First-principles data

| Formula | Space group | Case | Method | Density of states within about 0.4 eV of the Fermi energy [states/eV per atom] |
|---|---|---|---|---|
| Zn2Pt19Ag15 | Cm | far pair | LDA | 0.723 |